Relaxed structures from a DFT study of P on Si's site next to a vacancy of C in SiC (F-43m); 3C polytype

They can include metastable forms, forms that only their symmetry keeps from distorting, and reference structures, such as a clean host or a free molecule. Many lattices were held, and may come from another functional. Learned potentials proposed many of the starting structures, and made any amorphous part.

A supercell with the defect (107 C, 1 P and 107 Si atoms, net moment 1 μB), relaxed in HSE06:
215
Lattice="0 13.0701 0 -13.0701 0 0 0 0 13.0701" pbc="T T T"
Si -4.358 0 -0.001
Si -10.898 2.176 0
Si -6.539 2.168 0.009
Si -8.723 4.352 0.009
Si -4.358 4.357 0.001
Si -10.892 6.534 -0.001
Si -6.534 6.533 0.001
Si -2.172 6.539 0.003
Si -4.352 8.719 0.003
Si -8.715 13.063 0
C -11.985 1.089 1.091
C -7.629 1.08 1.095
C -3.269 1.094 1.089
C -9.812 3.263 1.095
C -5.446 3.266 1.091
C -1.092 3.269 1.088
C -11.98 5.446 1.086
C -7.626 5.444 1.092
C -3.265 5.447 1.088
C -9.797 7.623 1.089
C -5.443 7.626 1.089
C -1.079 7.629 1.086
C -11.975 9.803 1.088
C -7.622 9.799 1.088
C -3.262 9.813 1.086
C -9.802 11.976 1.091
C -5.445 11.982 1.086
C -1.089 11.985 1.088
Si -2.178 0.007 2.177
Si -8.72 2.171 2.178
Si -4.357 2.183 2.182
Si -0.004 2.181 2.18
Si -10.897 4.355 2.182
Si -6.536 4.355 2.176
Si -2.176 4.363 2.177
Si -13.061 6.539 2.174
Si -8.71 6.533 2.182
Si -4.35 6.54 2.172
Si -10.884 8.714 2.178
Si -6.529 8.715 2.178
Si -2.166 8.726 2.166
Si -13.065 10.896 2.175
Si -8.711 10.887 2.18
Si -4.352 10.901 2.174
Si -10.892 13.069 2.179
Si -6.536 13.065 2.181
C -3.253 7.638 3.247
C -9.806 1.085 3.272
C -5.446 1.09 3.27
C -1.094 1.096 3.272
C -11.988 3.269 3.273
C -7.627 3.264 3.261
C -3.269 3.28 3.275
C -9.802 5.444 3.27
C -5.442 5.449 3.261
C -1.08 5.452 3.259
C -11.97 7.626 3.267
C -7.613 7.623 3.275
C -9.795 9.798 3.272
C -5.439 9.811 3.259
C -1.081 9.811 3.265
C -11.979 11.982 3.27
C -7.623 11.973 3.272
C -3.266 11.991 3.268
Si -2.156 6.562 4.329
Si -4.329 8.735 4.33
Si -4.358 0.006 4.361
Si -0.001 0.005 4.358
Si -10.897 2.178 4.359
Si -6.543 2.181 4.352
Si -2.186 2.187 4.363
Si -8.711 4.348 4.352
Si -4.362 4.373 4.356
Si -0.006 4.363 4.36
Si -10.885 6.533 4.361
Si -6.519 6.53 4.356
Si -13.056 8.722 4.351
Si -8.705 8.706 4.364
Si -10.885 10.89 4.357
Si -6.528 10.885 4.36
Si -2.17 10.906 4.351
Si -8.713 13.065 4.358
C -7.625 1.088 5.445
C -9.804 3.266 5.445
C -5.45 3.281 5.441
C -11.98 5.446 5.448
C -7.611 5.44 5.441
C -3.255 5.507 5.418
C -5.384 7.636 5.418
C -1.075 7.635 5.434
C -11.97 9.804 5.448
C -3.256 9.817 5.434
C -5.444 11.981 5.447
C -1.088 11.991 5.449
C -11.988 1.094 5.451
C -3.278 1.105 5.455
C -1.112 3.287 5.454
C -9.787 7.614 5.456
C -7.604 9.779 5.455
C -9.797 11.973 5.45
Si -6.536 0 6.537
Si -2.185 0.011 6.537
Si -8.731 2.16 6.533
Si -4.376 2.201 6.544
Si -0.014 2.19 6.537
Si -6.588 4.304 6.545
Si -10.891 4.355 6.537
Si -2.209 4.388 6.543
Si -13.068 6.539 6.532
Si -8.69 6.515 6.544
P -4.332 6.559 6.502
Si -10.88 8.706 6.536
Si -6.504 8.682 6.543
Si -2.156 8.736 6.511
Si -13.065 10.897 6.533
Si -8.701 10.877 6.537
Si -4.352 10.893 6.532
Si -10.897 13.065 6.535
C -9.815 1.076 7.625
C -5.454 1.095 7.627
C -1.118 1.118 7.627
C -7.661 3.23 7.638
C -11.985 3.27 7.625
C -3.368 3.364 7.632
C -9.797 5.437 7.627
C -1.095 5.454 7.621
C -7.527 7.523 7.631
C -11.977 7.622 7.624
C -3.25 7.641 7.567
C -9.773 9.773 7.626
C -5.437 9.796 7.62
C -1.081 9.811 7.619
C -11.981 11.979 7.625
C -7.622 11.976 7.625
C -3.269 11.984 7.624
Si -4.362 0.004 8.712
Si -0.012 0.01 8.711
Si -10.899 2.173 8.713
Si -6.551 2.167 8.727
Si -2.229 2.228 8.713
Si -8.725 4.34 8.727
Si -0.006 4.361 8.711
Si -10.887 6.529 8.712
Si -2.187 6.537 8.704
Si -13.068 8.715 8.708
Si -8.664 8.663 8.713
Si -4.355 8.704 8.703
Si -10.881 10.878 8.712
Si -6.53 10.885 8.711
Si -2.176 10.894 8.707
Si -8.718 13.063 8.714
Si -4.542 4.475 8.771
Si -6.416 6.35 8.771
C -11.989 1.088 9.801
C -7.635 1.078 9.809
C -3.28 1.101 9.799
C -5.483 3.245 9.835
C -9.814 3.256 9.809
C -1.102 3.278 9.797
C -11.983 5.445 9.8
C -7.647 5.408 9.835
C -3.279 5.469 9.8
C -9.79 7.612 9.798
C -5.422 7.613 9.8
C -1.096 7.629 9.792
C -11.977 9.798 9.799
C -7.613 9.789 9.796
C -3.263 9.795 9.791
C -9.803 11.972 9.801
C -5.446 11.978 9.8
C -1.093 11.984 9.798
Si -2.183 0.007 10.883
Si -8.722 2.169 10.9
Si -4.369 2.176 10.896
Si -0.01 2.181 10.885
Si -6.556 4.334 10.922
Si -10.897 4.354 10.894
Si -2.19 4.364 10.882
Si -8.715 6.522 10.895
Si -4.347 6.544 10.907
Si -0.004 6.536 10.886
Si -10.883 8.709 10.883
Si -6.528 8.702 10.882
Si -2.177 8.715 10.891
Si -8.71 10.881 10.885
Si -4.355 10.886 10.885
Si 0.001 10.892 10.886
Si -10.895 13.066 10.888
Si -6.538 13.065 10.894
C -9.81 1.082 11.984
C -5.451 1.084 11.988
C -1.095 1.092 11.977
C -11.989 3.266 11.979
C -7.64 3.251 12.005
C -3.274 3.271 11.976
C -9.808 5.441 11.987
C -5.448 5.443 11.984
C -1.095 5.448 11.978
C -11.978 7.624 11.973
C -7.62 7.618 11.976
C -3.26 7.632 11.993
C -9.799 9.797 11.977
C -5.442 9.797 11.978
C -1.086 9.805 11.977
C -11.982 11.979 11.979
C -7.626 11.972 11.979
C -3.268 11.983 11.973
Si -0.002 0.002 13.067
Si -2.182 2.183 13.067
Si -0.004 4.359 13.068
Si -13.064 8.715 13.064
Si -8.709 8.71 13.066
Si -10.889 10.889 13.067
Si -6.533 10.888 13.068
Si -2.176 10.897 13.064
